Calculated properties

| Compound | Case | Functional | Remark | Stable charge across the gap of Si [e] |
|---|---|---|---|---|
| Si dangling bond (backed by three O) with Al in place of the Si near the interface of SiO2 on Si(001) | 3.1 Å into the a-SiO2 from interface 1 | DFT-HSE06 | one site in one model; shallow levels aren't counted | 0.00 |
| V_O near the interfaces of a Hf0.5Zr0.5O2/SiO2 bilayer on Si(001) | 0.8 Å into the amorphous SiO2 from interface 3, the second interface of SiO2 with Hf0.5Zr0.5O2, at a site bonded to 1 Hf + 1 Si + 1 Zr | DFT-r2SCAN | one site in one model; shallow levels aren't counted; the defect moves or rebonds away from this site | 0.00 |
| near-interface Si2O≡Si• center with added F in HfO2/Si(001) | distance from interface 2 0.6 Å, within Si, underside (001) face adjoining HfO2 | DFT-r2SCAN | one site in one model; shallow levels aren't counted; a lower structure may be missing | 0.00 |
| Si4O5N2 on Si(001) | Si dangling bond (backed by three Si, a model of the Pb1 centre) with added OH near the interface, depth in Si = 1.1 Å, relative to interface 2 | DFT-HSE06 | one site in one model; shallow levels aren't counted; a lower structure may be missing | 0.00 |
| Si dangling bond (backed by two Si and one O) with added F near the interface of La-doped HfO2/SiO2 on Si(001) | 0.5 Å deep in Si, interface 1, top SiO2/Si(001) interface | DFT-r2SCAN | one site in one model; shallow levels aren't counted; a lower structure may be missing | 0.00 |
| H_i in the interfacial region of Si2N2O on Si(001) | amorphous Si2N2O layer, 4.3 Å away from interface 2, bonded to 1 nitrogen when the charge is +1 and to 2 silicon when it is -1 | HISS | one site in one model; shallow levels aren't counted | 1 |
| near-interface Si dangling-bond defect in Al2O3/Si(001) (three Si neighbors) after substitution of P for the undercoordinated atom | 0.9 Å deep in Si, interface 1, top Al2O3/Si(001) interface | DFT-HSE06 | one site in one model; shallow levels aren't counted | 0.00 |